Simulation summary

Nb3CrB7 (Cmcm), (100) surface, ending in Nb3CrB7 over Nb3CrB7 by r2SCAN => local moment on the chromium atoms nearest the surface 2.78 μ_B
(10-10)-oriented intermetallic Ce5AgSn3 surface (P6_3/mcm, hexagonal), terminated by Sn over Ce by r2SCAN => local moment on the cerium atoms nearest the surface 1.42 μ_B
(001)-oriented intermetallic Mn2CoSn3 surface (Cmmm, orthorhombic), terminated by half a plane of Sn over Mn2CoSn by r2SCAN => local moment on the cobalt atoms nearest the surface 1.51 μ_B
(111)-oriented rock-salt europium sulfide surface, terminated by half a plane of Eu over S by r²SCAN+rVV10 => local moment on the europium atoms nearest the surface 6.81 μ_B